{"formula": "amorphous Ga-Zn oxide (Ga:Zn = 5:1)", "case": "O atom (bonded to 3 Ga; 3.56 Å from the defect) at interstitial H (charge -1; as H on metal; nearest metals Ga at 1.7 Å, Ga at 1.9 Å, Ga at 2.7 Å, Ga at 3.3 Å and Ga at 3.4 Å)", "xc": "r²SCAN", "remark": "such values missed their lab check; a learned potential made the glass; usually not the lowest form at this charge", "quadrupole coupling C_Q of ¹⁷O [MHz]": 5.75, "field-gradient asymmetry η": 0.28}